Calculated properties

## Ir(111) slab, initially bare, with S surface coverage of 15.7 atoms per square nanometre, 0.76 nm² cell
r²SCAN+rVV10 results
remark: a rebuilt layer, which a real surface needn't reach; this method missed its lab check on level shifts
WF: 5.53 eV
change in surface work function compared with the surface before modification: -0.12 eV

## NO adlayer on the Ru/Si-terminated RuSi(110) surface (CsCl structure), 0.97 nm² cell
rev-vdW-DF2 results
surface work function at 12.3 adsorbates/nm²: 5.73 eV
average QTAIM (Bader) charge per adsorbate at 12.3 nm⁻²: -0.62 e

## pseudomorphic Ag/Rh(111), 3 monolayers
r²SCAN+rVV10 results
remark: the slab's magnetism may be an artefact
WF: 4.82 eV
closest film–substrate contact to Rh, first film layer: 2.84 angstrom
average Bader charge of the first-layer atoms: 0.03 e
abs(ms) per atom in the topmost layer, Hirshfeld partitioning: 0.00 μ_B
top-layer d-band center, εd − EF: -4.65 eV

## Cu(110) slab, initially bare, with S surface coverage of 11.2 atoms per square nanometre, 0.72 nm² cell
RPBE//r²SCAN+rVV10 results
remark: a rebuilt layer, which a real surface needn't reach; r2SCAN+rVV10 missed its lab check on level shifts
WF: 5.14 eV
change in surface work function compared with the surface before modification: 0.85 eV